(31-40) 180° domain wall in wurtzite AlN, IDB*, kink density 1 per 3.5 cells, wall displacement via kink migration, εxx = εyy = +3% with z along the polar axis | LDA on r2SCAN+rVV10 geometries (remark: not checked against measurements) | wall energy: 249.4 mJ/m² | barrier for the whole wall to move one step: 98.9 mJ/m²
bare C54-TiSi2(001), reaction Ru(chd)(CO)3 → Ru(chd)(CO)2* + CO* (with further changes of bonds; Ru(chd)(CO)3 = tricarbonyl(1,3-cyclohexadiene)ruthenium), 1.57 nm² cell | rev-vdW-DF2//r2SCAN+rVV10 (remark: r2SCAN+rVV10 missed its lab check on barriers; includes a rearrangement of the surface; other bonds change too; the adsorbed molecule has a nearly broken bond; the slab has a lower form) | activation barrier (from the adsorbed state): 0.73 eV
isolated Nb⁰–Bi⁰ atom pair, lowest state found, E(AB) − E(A) − E(B) | scalar-relativistic LDA (remark: not checked against measurements) | interaction energy (0.9 Å apart): 464.4 eV | interaction energy (1 Å apart): 295.4 eV
isolated C⁰–Pt⁰ atom pair, energetically most favorable electronic state identified | scalar-relativistic r2SCAN | highest occupied orbital energy (0.2 Å apart): -5.73 eV | highest occupied orbital energy (0.25 Å apart): -5.68 eV | highest occupied orbital energy (0.3 Å apart): -5.34 eV | highest occupied orbital energy (0.35 Å apart): -4.95 eV | highest occupied orbital energy (0.4 Å apart): -4.74 eV | highest occupied orbital energy (0.45 Å apart): -4.63 eV